HSE06 on r2SCAN geometries predicts that an O atom (bonded to 2 In and 1 Ga at 1.82 to 2.13 Å) in amorphous multicomponent oxide with In, Ga and Zn cations in a mole ratio of 2:3:1 (defect-free quenched configuration #4) (remark: such values missed their lab check; a learned potential made the glass) has a ¹⁷O QCC (C_Q) of 5.39 MHz.

RPBE on rescaled r2SCAN geometries gives a free-standing 1.19 nm thick (101) film of MoSi2 (I4/mmm) (12 atomic layers, both faces Si-terminated and cut 0.99 Å above the next Mo layer, with 7.4 O atoms/nm² adsorbed in an ordered layer on the top face) (remark: this method missed its lab check on elements' work functions) an electron work function W, mean of the top and bottom sides of 5.58 eV.